First-principles data

## amorphous In-Ga-Zn oxide (In:Ga:Zn = 1:3:6), Zn atom (neighbours O at 1.93, 1.95, 2.02 and 2.02 Å; nearest metal Zn at 2.77 Å), defect-free, quenched sample 7
HSE06 ΔSCF on r²SCAN geometries results
remark: not checked against measurements; a learned potential made the glass
Zn 2p core-level binding energy shift relative to the Zn average in the defect-free film: 0.15 eV

## amorphous 1:3:2 indium-gallium-zinc oxide, Zn atom (neighbours O at 1.91, 1.93 and 2.02 Å; H at 1.82 Å; nearest metal Zn at 3.00 Å; 1.82 Å from the defect) at interstitial H (charge -1; as H on metal; nearest metals Zn at 1.8 Å, In at 2.0 Å, Zn at 2.0 Å, Ga at 3.1 Å and Zn at 3.6 Å)
r²SCAN ΔSCF results
remark: not checked against measurements; a learned potential made the glass; usually not the lowest form at this charge; includes a lasting rearrangement of the glass; without the cell's charged background, about 0.2 eV higher per unit of positive charge
Zn 2p core-level binding energy shift relative to the Zn average in the defect-free film: 0.12 eV

## c-In2O3, Zn–Mo defect pair (Zn_In–Mo_In), charge +2, on the In site with 6 O at 2.13 to 2.23 Å, atom: Zn with 4 O at 1.96 to 2.14 Å, part of the defect
HSE06 ΔSCF on r²SCAN geometries results
remark: such values missed their lab check, which had only other elements
Zn 2p core-level shift with respect to Zn_In in the -1 charge state: 1.39 eV

## amorphous 2:1:2 indium-gallium-zinc oxide, Zn atom (with a share of the trapped electrons; neighbours O at 1.95 and 2.05 Å; H at 1.69 Å; nearest metal In at 2.54 Å; 1.69 Å from the defect) at an O vacancy with one H 2.2 Å away (charge -1; as H on metal; the missing O was bonded to 2 In and 1 Zn; the metals nearest to the vacant site are Zn at 1.7 Å, In at 2.0 Å, In at 2.4 Å, Zn at 2.9 Å and Ga at 3.5 Å)
HSE06 ΔSCF on r²SCAN geometries results
remark: not checked against measurements; a learned potential made the glass; metals trap two of the electrons, and in HSE06 such forms are almost never as stable as charge +1; without the cell's charged background, about 0.2 eV higher per unit of positive charge
Zn 2p core-level binding energy shift relative to the Zn average in the defect-free film: 0.45 eV

## amorphous In-Zn oxide (In:Zn = 1:2), Zn atom (neighbours O at 1.94, 1.95 and 1.96 Å; H at 1.78 Å; nearest metal Zn at 3.12 Å; 1.78 Å from the defect) at an O vacancy with two H 4.1 and 4.2 Å away (charge 0; as two H on metals; the missing O was bonded to 4 In; the metals nearest to the vacant site are In at 2.3 Å, In at 2.6 Å, In at 2.6 Å, In at 2.8 Å and Zn at 3.0 Å)
LAK ΔSCF on r²SCAN geometries results
remark: not checked against measurements; a learned potential made the glass
Zn 2p core-level binding energy shift relative to the Zn average in the defect-free film: 0.05 eV

## amorphous 5:1:3 indium-gallium-zinc oxide, Zn atom (neighbours O at 1.90, 1.97, 1.98 and 2.00 Å; nearest metal Zn at 2.68 Å), quenched sample no. 6, free of defects
r²SCAN ΔSCF results
remark: not checked against measurements; a learned potential made the glass
Zn 2p core-level binding energy shift relative to the Zn average in the defect-free film: -0.02 eV

## amorphous 10:1:1 indium-gallium-zinc oxide, Zn atom (neighbours O at 2.09, 2.11, 2.13, 2.17 and 2.40 Å; H at 1.78 Å; nearest metal Zn at 2.78 Å; 1.78 Å from the defect) at interstitial H (charge -1; as H on metal; nearest metals Zn at 1.8 Å, In at 1.9 Å, In at 2.9 Å, In at 3.3 Å and In at 3.4 Å)
r²SCAN ΔSCF results
remark: not checked against measurements; a learned potential made the glass; the structure isn't a minimum in HSE06; usually not the lowest form at this charge; without the cell's charged background, about 0.2 eV higher per unit of positive charge
Zn 2p core-level binding energy shift relative to the Zn average in the defect-free film: -0.25 eV

## amorphous GaZnO_x (Ga/Zn = 1/1), Zn atom (with a share of the trapped electrons; neighbours O at 1.89 and 2.01 Å; nearest metal Ga at 2.32 Å; 2.31 Å from the defect) at interstitial H (charge -1; as a hydroxyl; nearest metals Zn at 2.3 Å, Zn at 2.4 Å, Ga at 2.6 Å, Zn at 2.9 Å and Ga at 2.9 Å)
HSE06 ΔSCF on r²SCAN geometries results
remark: not checked against measurements; a learned potential made the glass; metals trap two of the electrons; includes a lasting rearrangement of the glass; without the cell's charged background, about 0.2 eV higher per unit of positive charge
Zn 2p core-level binding energy shift relative to the Zn average in the defect-free film: 0.55 eV

## amorphous In-Ga-Zn oxide (In:Ga:Zn = 1:4:1), Zn atom (neighbours O at 2.00, 2.02, 2.04 and 2.17 Å; H at 1.67 Å; nearest metal Ga at 2.89 Å; 1.67 Å from the defect) at interstitial H (charge -1; as H on metal; nearest metals Zn at 1.7 Å, In at 1.8 Å, Ga at 2.8 Å, Ga at 2.9 Å and Ga at 3.4 Å)
HSE06 ΔSCF on r²SCAN geometries results
remark: not checked against measurements; a learned potential made the glass; usually not the lowest form at this charge; without the cell's charged background, about 0.2 eV higher per unit of positive charge
Zn 2p core-level binding energy shift relative to the Zn average in the defect-free film: -0.35 eV

## InGaZnO4 with an amorphous structure, Zn atom (neighbours O at 1.95, 1.96, 2.04 and 2.10 Å; nearest metal Zn at 2.89 Å; 2.23 Å from the defect) at an O vacancy (charge +2; the missing O was bonded to 1 In, 1 Ga and 2 Zn; nearest metals Zn at 2.2 Å, Zn at 2.4 Å, Ga at 2.5 Å, In at 2.6 Å and Ga at 3.5 Å)
r²SCAN ΔSCF results
remark: not checked against measurements; a learned potential made the glass; without the cell's charged background, about 0.2 eV higher per unit of positive charge
Zn 2p core-level binding energy shift relative to the Zn average in the defect-free film: 0.51 eV

## amorphous 1:1:4 indium-gallium-zinc oxide, nearest metal to an H on metal at interstitial H (charge -1)
r²SCAN ΔSCF results
remark: not checked against measurements; a learned potential made the glass; without the cell's charged background, about 0.2 eV higher per unit of positive charge; some sites include a lasting rearrangement of the glass; most sites probably have a lower form
mean shift in Zn 2p core-electron binding energy (ΔCEBE) across 17 sites where the atom is zinc, measured from that element's average in the defect-free film: 0.13 eV
min. ΔBE(Zn 2p) (17 Zn sites, vs. mean Zn BE of the defect-free film): -0.24 eV
highest Zn 2p core-level shift among 17 Zn sites, relative to the mean Zn 2p binding energy of the defect-free film: 0.48 eV

## a-SiO2/a-InGaZnO4 stack, Zn atom (bonded to 4 O at 1.92 to 2.07 Å; 2.4 Å from the defect's centre; 6.1 Å into the amorphous InGaZnO4 from the other interface) at an O vacancy with added H (charge +3; 6.3 Å into the amorphous InGaZnO4 from the interface) in a stack
r²SCAN ΔSCF on HSE06 geometries results
remark: atoms' shifts narrowly missed their lab check; one small model of the interface; includes a wider rearrangement of the stack; an unsure alignment; atoms move off their sites; the passivant doesn't stay bonded at the defect
ΔBE(Zn 2p) vs. the interior mean of defect-free amorphous InGaZnO4: 0.60 eV

## amorphous In-Ga-Zn oxide (In:Ga:Zn = 2:1:3), metal atom (of those within 4 Å) whose 1s level changes most at interstitial H (charge +1)
r²SCAN ΔSCF results
remark: not checked against measurements; a learned potential made the glass; without the cell's charged background, about 0.2 eV higher per unit of positive charge; most sites include a lasting rearrangement of the glass
mean shift in Zn 2p core-electron binding energy (ΔCEBE) across 13 sites where the atom is zinc, measured from that element's average in the defect-free film: 0.17 eV
min. ΔBE(Zn 2p) (13 Zn sites, vs. mean Zn BE of the defect-free film): -0.05 eV
highest Zn 2p core-level shift among 13 Zn sites, relative to the mean Zn 2p binding energy of the defect-free film: 0.57 eV
Zn 2p core-level shift (CLS) averaged over the 9 sites with 4 O as bonded neighbours and referenced to the mean Zn binding energy in the defect-free film: 0.21 eV
Zn 2p core-level shift (CLS) averaged over the 4 sites with 5 O as bonded neighbours and referenced to the mean Zn binding energy in the defect-free film: 0.08 eV

## amorphous Ga-Zn oxide (Ga:Zn = 5:1), Zn atom (neighbours O at 1.89, 1.96, 2.00 and 2.08 Å; nearest metal Ga at 2.83 Å), defect-free, quenched sample 8
HSE06 ΔSCF on r²SCAN geometries results
remark: not checked against measurements; a learned potential made the glass
Zn 2p core-level binding energy shift relative to the Zn average in the defect-free film: 0.35 eV

## amorphous GaZnO_x (Ga/Zn = 1/2), Zn atom (neighbours O at 1.85, 1.87 and 2.02 Å; nearest metal Zn at 2.80 Å; 2.31 Å from the defect) at an O vacancy (charge +2; the missing O was bonded to 1 Ga and 3 Zn; nearest metals Ga at 2.1 Å, Zn at 2.3 Å, Zn at 2.4 Å, Zn at 2.5 Å and Zn at 3.2 Å)
HSE06 ΔSCF on r²SCAN geometries results
remark: not checked against measurements; a learned potential made the glass; without the cell's charged background, about 0.2 eV higher per unit of positive charge
Zn 2p core-level binding energy shift relative to the Zn average in the defect-free film: 0.82 eV

## zinc-blende ZnS (#216), H–Al defect pair (H_i–Al_Zn), charge 0, atom: Zn with 4 S at 2.34 to 2.38 Å, 2.3 Å from the defect
r²SCAN ΔSCF results
remark: such values missed their lab check, which had only other elements
Zn 2p binding energy shift with respect to the pristine bulk: -0.11 eV
Zn 2p BE shift due to initial-state effects, relative to the perfect lattice: -0.18 eV
final-state contribution to the Zn 2p core-level shift relative to the perfect crystal: 0.07 eV